{"formula": "Pd2AgSn2", "sg": "P3m1, no. 156", "case": "(11-20) face, 4.4 Å film", "xc": "DFT (PBEsol)", "remark": "doubtful", "density of states within about 0.2 eV of the Fermi level [states/eV per atom]": 0.482}
{"formula": "ScVNO", "sg": "R3m, no. 160", "case": "(11-20) face, 4.5 Å film", "xc": "DFT (PBE)", "remark": "doubtful", "density of states within about 0.2 eV of the Fermi level [states/eV per atom]": 0.637}
{"formula": "FeB-type TiSi", "sg": "Pnma", "case": "(100) surface, 9.7 Å film", "xc": "DFT (PBE)", "density of states within about 0.2 eV of the Fermi level [states/eV per atom]": 0.540}
{"formula": "Ga2AsCl", "sg": "Pmn21", "xc": "PBE+D4", "remark": "doubtful: the cell's symmetry or starting geometry may have kept it from a lower structure", "density of states within about 0.2 eV of the Fermi level [states/eV per atom]": 0.044}
{"formula": "Pt2Mo-type VNi2", "sg": "Immm, no. 71", "case": "(001) face, 11.3 Å film", "xc": "WC", "density of states within about 0.2 eV of the Fermi level [states/eV per atom]": 1.196}
{"formula": "InP", "case": "(10-10) film, about 10 Å thick, with Sb for the outermost P", "xc": "RPBE", "remark": "doubtful", "density of states within about 0.2 eV of the Fermi level [states/eV per atom]": 0.393}
{"formula": "SrCu2N2", "sg": "P2/m", "case": "(110) surface, 12.5 Å film", "xc": "PBE+D4", "density of states within about 0.2 eV of the Fermi level [states/eV per atom]": 0.726}
{"formula": "NiAs-type CrSb", "sg": "P63/mmc", "case": "(10-10) surface, 13.9 Å film", "xc": "DFT (PBE)", "density of states within about 0.2 eV of the Fermi level [states/eV per atom]": 0.510, "largest spin moment on one atom [μB]": 3.032}
{"formula": "LiVO2", "sg": "R-3m, no. 166", "case": "(11-20) face, 4.1 Å film", "xc": "AM05", "density of states within about 0.2 eV of the Fermi level [states/eV per atom]": 0.227}
{"formula": "ScTiN2", "sg": "Pmmn, no. 59", "case": "(010) face, 8.8 Å film", "xc": "DFT (PBEsol)", "density of states within about 0.2 eV of the Fermi level [states/eV per atom]": 0.210}
{"formula": "B2 CoAl", "case": "(110) face, 12.0 Å film", "xc": "DFT (r2SCAN)", "density of states within about 0.2 eV of the Fermi level [states/eV per atom]": 0.456}
{"formula": "ordered Zr0.5Ti0.5Sn", "sg": "Pmn2_1, no. 31", "xc": "DFT (PBE)", "density of states within about 0.2 eV of the Fermi level [states/eV per atom]": 0.385}
{"formula": "NaBi", "case": "(110) film, about 12 Å thick ({100} on the underlying cubic axes), with Li for the outermost Na", "xc": "RPBE", "remark": "doubtful", "density of states within about 0.2 eV of the Fermi level [states/eV per atom]": 0.580}
{"formula": "Ni2AsI", "sg": "P-6m2, no. 187", "case": "(11-20) face, 3.7 Å film", "xc": "DFT (LDA)", "density of states within about 0.2 eV of the Fermi level [states/eV per atom]": 0.811}
{"formula": "ordered Hf0.5Ti0.5Si2", "sg": "F222, no. 22", "case": "(110) face, 4.3 Å film", "xc": "DFT (PBEsol)", "density of states within about 0.2 eV of the Fermi level [states/eV per atom]": 0.471}
{"formula": "NiFe", "sg": "R-3m, no. 166", "case": "(10-10) face, 5.7 Å film", "xc": "DFT (PBEsol)", "density of states within about 0.2 eV of the Fermi level [states/eV per atom]": 1.123, "spin polarisation near the Fermi level [%]": -70.71, "largest spin moment on one atom [μB]": 2.814}